| crystal | symmetry | case | functional | remark | result |
|---|---|---|---|---|---|
| amorphous indium gallium zinc oxide with an atomic ratio of In:Ga:Zn = 2:1:1 | - | O atom (bonded to 4 In; 2.92 Å from the defect) at an O vacancy (charge +2; the missing O was bonded to 1 In, 1 Ga and 2 Zn; nearest metals Zn at 1.9 Å, In at 2.4 Å, Zn at 2.8 Å, Ga at 2.8 Å and Ga at 3.6 Å) | r2SCAN | not checked against measurements; a learned potential made the glass; includes a lasting rearrangement of the glass; without the cell's charged background, about 0.2 eV higher per unit of positive charge; with the core hole its sign may differ | O 1s binding energy shift without final-state effects, relative to the O average in the defect-free film 0.26 eV; defect-induced initial-state shift in the O 1s binding energy of the same atom 0.31 eV |
| diamond cubic elemental silicon | - | Zr(i), net charge +2, S = 1 spin state, roughly trigonal (C_3v) | DD-PBE0 on HSE06 geometries | - | total net spin on silicon atoms 1.42 electrons; total net spin on zirconium atoms 0.58 electrons |
| polar dissociation of an isolated SiF(NH3) molecule to SiF⁻ and NH3⁺ by electron impact | - | - | r²SCAN-D4//ωB97X-D3(BJ) | not checked against measurements | thermochemical reaction threshold ΔE(0 K) 9.80 eV |
| zincblende AlN with 4.17% of the cations replaced by Mg and 4.17% of the anions by O | - | cell and ions relaxed to zero stress, single Al46Mg2N46O2 SQS cell | r²SCAN+rVV10 | - | mean atomic charge of Al from Bader analysis 2.49 e; mean atomic charge of Mg from Bader analysis 1.69 e; mean atomic charge of N from Bader analysis -2.49 e; mean atomic charge of O from Bader analysis -1.78 e |
| platinum | Fm-3m | F interstitial migration, path: the lowest for long-range travel | RPBE | the same calculation in PBEsol missed its lab check | lowest principal value of the elastic dipole difference, saddle point minus orientation-averaged ground state (positive = expansive) -3.8 eV; second-largest eigenvalue of the migration dipole tensor P_sad − ⟨Pgs⟩, ground state averaged over its orientations, positive sign for dilation 0.6 eV; largest principal value of the saddle-point elastic dipole tensor relative to the orientationally averaged ground-state dipole tensor (positive for lattice expansion) 7.6 eV |
| H-transfer step from adsorbed CH2C(CH)CH2 to the Ru(0001) surface, CH2C(CH)CH2* → CH2C(C)CH2* + H* | - | - | optB88-vdW//rev-vdW-DF2 | the same calculation in rev-vdW-DF2 missed its lab check | activation energy (Ea) relative to the adsorbed reactant state 0.30 eV |
| tantalum(III) nitride | P-6m2 | free-standing [10-10] nanowire (d = 0.73 nm), 20 atoms per unit cell, composition Ta10N10 | PBEsol on rescaled r²SCAN geometries | this method missed its lab check on elements' work functions; counted from a Fermi level inside its gap | workfunction ϕ 4.04 eV |
| initially bare AlN(10-10), after adsorbing 9.7 HBr per nm² | - | reaction HBr(g) → HBr(surface, split or whole), 0.93 nm² cell | HSE06//r²SCAN+rVV10 | not checked against measurements; a rebuilt layer, which a real surface needn't reach | mean differential reaction energy over the range from zero to this coverage -2.06 eV; incremental reaction energy, averaged from 6.5 per nm² up to this coverage -0.62 eV |
| amorphous Al2O3 surface bearing 7.2 OH groups per nm² | - | trimethylgallium adsorbed on a full inhibitor layer of (dimethylamino)trimethylsilane (bound by SiMe3(NMe2) + H* → SiC3H9* + C2H7N; 2.7 per nm²), 1.11 nm² supercell, gas pressure 10 Pa | transition-state theory on ωB97M-V//r²SCAN+rVV10 | not checked against measurements; one patch of a glass that a learned potential made; the slab has a lower form; with estimated vibrations | log₁₀ of the equilibrium fractional surface coverage of the undissociated molecule at 250 °C, reactions excluded -6.7 |
| SiO2(101) (α-cristobalite, single SiOH: 4.9 nm⁻²) | - | C atom (in C6H17HfN2; bonded to 3 H and N; 3.9 Å above the adsorbate-free surface's top heavy atom) of the adsorbed product of the step O-Hf(NEtMe)3* + H2 → O-HfH(NEtMe)2* + HNEtMe (earlier: Hf(NEtMe)4 binds at O-H and loses NEtMe as HNEtMe), areal coverage of 0.61 per square nanometer | r²SCAN ΔSCF on r²SCAN+rVV10 geometries | not checked against measurements; the product may have lower forms | C 1s core-level shift relative to C bonded to 3 H and one N in gas-phase Hf(NEtMe)4 -0.05 eV; initial-state C 1s CLS (ref. C bound to 3 H and N in TEMAH gas) 0.30 eV; C 1s final-state shift vs. C bonded to 3 H and N in TEMAHf vapor -0.35 eV |
| the aqueous equilibrium [TiO(OH)4]²⁻ + C2H2O4 ⇌ [TiO(C2O4)(OH)2]²⁻ + 2 H2O | - | ligand, in any protonation state: oxalate | r²SCAN-D4/SMD//B3LYP-D4 with no outer waters | not checked against measurements, and ωB97M-V/SMD's mean absolute error on binding constants is 8.1 log units | decimal logarithm of the equilibrium constant K at 25 °C 27.5 |
| amorphous indium gallium zinc oxide with an atomic ratio of In:Ga:Zn = 1:3:6 | - | O atom (neighbours Zn at 1.88 Å (which has 4 O), Zn at 1.99 Å (4 O), Zn at 2.03 Å (4 O), Zn at 2.09 Å (4 O); 3.8 Å from the defect) at an O vacancy (charge 0; the missing O was bonded to 2 Ga and 2 Zn; nearest metals Ga at 1.4 Å, Ga at 1.6 Å, Zn at 2.1 Å, Zn at 2.5 Å and Zn at 3.3 Å) | r²SCAN ΔSCF | not checked against measurements; a learned potential made the glass | XPS chemical shift ΔEb of the O 1s level relative to its mean in the defect-free film -0.33 eV |
| MoI3 on the (110) surface of molybdenum | - | - | optB88-vdW//rev-vdW-DF2 | the same calculation in rev-vdW-DF2 missed its lab check; a bond is so stretched that an adsorbate may be little more than its pieces; some starts fell apart, so it may be short-lived | energy of adsorption (negative = exothermic) -6.96 eV; formation energy, ΔE_form, using solid Mo, HI gas and H2 gas as references -6.37 eV |
| wurtzite ZnO with Na on 8.33% of the cation sites and Ga on 8.33% of the cation sites | - | stress-free, one quasi-random Zn40Na4Ga4O48 cell, single domain | LDA | not checked against measurements | piezoelectric modulus e33 1.38 C/m2; piezoelectric modulus e31 -0.61 C/m2; piezoelectric modulus e15 -0.50 C/m2; piezoelectric stress constant e31,f of a clamped thin film -1.37 C/m2 |
| tetragonal lead(II) titanate | P4mm | Zr(Pb) | HSE06 | less sure for a partly filled d or f shell; the host's gap is unsure | E(2+/1+) - E_VBM 2.71 eV; E_CBM - E(2+/1+) 0.44 eV |
| Al 5-atom cluster supported on TiN(111) with a complete NH layer occupying the next layer of N sites | - | unreacted with the surface | r²SCAN+rVV10 | this method missed its lab check; an idealized termination | energy of the heaped or upright form less the flat-lying form -1.43 eV |
| monoclinic gallium sesquioxide | - | Sn(Ga), octahedral Ga site, +1 charge state, free-carrier scattering neglected, directionally averaged | r²SCAN + T-matrix and Boltzmann transport | this method missed its lab check on dopants that give free carriers; the defect's scattering is probably a little low | κ_lat(300 K) at a defect concentration of 1×10¹⁷ cm⁻³ 18.7 W/mK; lattice thermal conductivity at room temperature for a defect concentration of 1 × 10¹⁸ cm⁻³ 18.7 W/mK; phonon thermal conductivity at room temperature and a defect density of 1 × 10¹⁹ cm⁻³ 18.6 W/mK; lattice thermal conductivity at room temperature for a defect concentration of 1 × 10²⁰ cm⁻³ 17.6 W/mK; phononic thermal conductivity at room temperature with 1 × 10²¹ defects per cubic centimetre 12.8 W/mK |
| gas-phase reaction RhI3 → RhI2 + I | - | - | a collision-limit estimate on PBE0-D3(BJ) | not checked against measurements; a ground state's spin is unsure | log10 of an upper bound on the high-pressure rate constant in s⁻¹ at 200 °C -1.4; log10 of an upper bound on the high-pressure rate constant in s⁻¹ at 300 °C 1.7; log10 of an upper bound on the high-pressure rate constant in s⁻¹ at 400 °C 3.9 |
| CpH adsorbed on Ir(111), with a quarter layer of O in fcc hollows (2×2) | - | non-dissociative adsorption, θ = 0.98 nm⁻² | rev-vdW-DF2 | not checked against measurements; a bond of the surface opens | adsorption energy, defined as E(adsorbate/surface) − E(surface) − E(free adsorbate) -1.68 eV |
| amorphous HfO2 with 6.7 OH per nm² | - | dichlorobis(cyclopentadienyl)hafnium adsorbed on a full inhibitor layer of acetic acid (bound by AcOH + OH* → C2H3O2* + H2O; 6.7 per nm²), 1.19 nm² cell | rev-vdW-DF2//r²SCAN+rVV10 | not checked against measurements; one patch of a glass that a learned potential made | molecular ΔE_ads (negative for binding) -0.83 eV |
| a Si vacancy with added 2 H near the interface of HfO2/SiO2 on Si0.75Ge0.25(001) strained to Si | - | 3.1 Å into the Si0.75Ge0.25 from interface 1, the upper (001) face of Si0.75Ge0.25 against SiO2 | r2SCAN | one site in one model; the defect moves or rebonds away from this site; an unsure charge correction; not checked against measurements | binding energy (positive if bound) relative to 2 separate atoms of interstitial H 6.6 Å into the Si0.75Ge0.25 (Fermi level at the VBM of Si0.75Ge0.25) 1.23 eV; binding energy (positive if bound) relative to 2 separate atoms of interstitial H 6.6 Å into the Si0.75Ge0.25 (Fermi level at mid-gap of Si0.75Ge0.25) 0.66 eV; binding energy (positive if bound) relative to 2 separate atoms of interstitial H 6.6 Å into the Si0.75Ge0.25 (Fermi level at the CBM of Si0.75Ge0.25) -0.99 eV |
| (0001) face of 4H-SiC with a single OH on every outermost silicon | - | reaction OH* + BuSH → SBu* + H2O (BuSH = butanethiol), 0.98 nm² supercell, gas pressure 10 Pa | transition-state theory on r²SCAN+rVV10 | this method missed its lab check on sticking probabilities; a higher saddle may lie on the way; on the hexagonally stacked one of this polytype's two terraces | Arrhenius activation energy for reaction from the adsorbed state (250 °C) 3.25 eV; log10 of the attempt frequency for reaction from the adsorbed state in s⁻¹ at 250 °C 10.5; decadic logarithm of the rate coefficient in s⁻¹ for reaction out of the adsorbed state at 250 °C -20.8; log10 of the reverse rate constant in s⁻¹ at 250 °C -9.8; log10 of the reaction probability per impingement at T = 250 °C -33.9 |
| Ar + Sr system (two neutral atoms in free space) | - | energies in the center-of-mass system, collision at zero impact parameter, lowest state found | scalar-relativistic PBE0 | not checked against measurements | distance of closest approach at 1 eV 2.487 angstrom; distance of closest approach at 3 eV 2.134 angstrom; distance of closest approach at 10 eV 1.778 angstrom; distance of closest approach at 30 eV 1.447 angstrom; distance of closest approach at 100 eV 1.091 angstrom; distance of closest approach at 300 eV 0.808 angstrom |
| H-passivated GaN(0001), except at the reaction site | - | reaction CH3* + H* → CH2* + H2(g) (elimination from an adsorbed fragment; the group's H leaves with the other site's H) at two neighbouring top atoms (Ga-CH3 and Ga-H), θ(H) = 3/4, in-plane cell area 1.05 nm² | RPBE//r²SCAN+rVV10 | not checked against measurements | ΔE to the non-interacting products (reaction energy) 1.64 eV; reaction energy to separated products at the most favorable site found 1.51 eV; ΔEr to the adsorbed product state, prior to desorption 1.73 eV; desorption energy of the volatile product -0.09 eV |
| gas-phase reaction Hf(CH3)2Cp2 + Si(NH2)4 → Hf(NHSi(NH2)3)(CH3)2Cp + CpH | - | second reactant: a molecular model of an amino group; surface modeled: silicon nitride | ωB97M-V//ωB97X-D3(BJ) | not checked against measurements; the new group bends back onto the metal, which a surface may not allow | heat of reaction ΔH at 298 K 41.6 kJ/mol; ΔGr at 1 bar and 100 °C 36.8 kJ/mol; ΔGr at 1 bar and 200 °C 36.4 kJ/mol; ΔGr at 1 bar and 300 °C 36.2 kJ/mol; ΔGr at 1 bar and 400 °C 36.1 kJ/mol |
| threefold-coordinated Ga with a dangling bond, bonded to two As and one O, near the interface of Al2O3 on the Ga-terminated GaAs(001) surface | - | 0.8 Å into the GaAs from interface 1, the upper cation-terminated (001) face of GaAs against Al2O3, total charge +1, reaction: Ga-H → bare Ga + H in a nearby bond | r2SCAN | one path at one site in one model; the bonds that change differ from those named; the products have a lower arrangement; only H's modes are counted, with one too many at the saddle; not checked against measurements | zero-point energy contribution to the forward reaction barrier for hydrogen (¹H) -0.001 eV; ZPE(TS) − ZPE(initial state), D isotope -0.001 eV; ZPVE correction to the reverse reaction barrier with H -0.009 eV; zero-point energy correction to the reverse barrier for deuterium -0.007 eV; zero-point energy contribution to ΔE of reaction, with hydrogen 0.008 eV; ΔZPE of reaction for D 0.006 eV |
| unimolecular decomposition of CuCl(C2H4)(g) to Cu(C2H4)(g) and Cl(g) | - | - | ωB97M-V//ωB97X-D3(BJ) | not checked against measurements | bond dissociation energy D_0 5.14 eV |
| silicon oxycarbide (amorphous, 9 at% C, 0 at% H, model formula Si42C10O64) | - | one Kr atom, in the ring of 9 Si and 9 O forming one cell's limiting constriction, whose centre lies 2.46 Å from the nearest atom of the undistorted network, shortest contact 2.66 Å for Kr···O | r²SCAN+rVV10 | not checked against measurements; the glass is a bond-switching model | activation energy for permeation, from the gas phase to the top of the easiest path through the glass 0.86 eV; diffusion activation energy ED (maximum along the most favourable pathway through the glass, measured from the most stable site) 1.19 eV; change in the permeation barrier due to zero-point motion 0.02 eV |
| an intermediate of the gas-phase reaction Al(CH3CH(CH3)O)(CH3)2 + SiH(OSiH3)3 → Al(Si(OSiH3)3)(CH3)2 + CH3CH(CH3)OH | - | singlet, whose only reacting bonds are the old Al-O and the new H-O; second reactant: a molecular model of a hydride; surface modeled: silica | PW6B95-D3(BJ)//ωB97X-D3(BJ) | not checked against measurements | ΔH(298 K) relative to separated reactants 70.8 kJ/mol |
| Se-site Sn in free-standing 2H-MoSe2 single layer | - | - | rev-vdW-DF2 | - | q at EF = E_VBM + Eg/2 0.00 e |
| Sn-substituted ZrO2 (monoclinic, P21/c) with a Sn cation fraction of 37.5% | - | cell and ions relaxed to zero stress, single Zr20Sn12O64 SQS cell | r2SCAN | not checked against measurements; the monoclinic phase is strongly distorted | ⟨ε∞⟩ 4.61 |
| gas-phase dissociative ionization e⁻ + BH3(NHMe2) → BH3⁺ + HNMe2 + 2 e⁻ | - | - | ωB97M-V//ωB97X-D3(BJ) | not checked against measurements | thermochemical reaction threshold ΔE(0 K) 13.36 eV |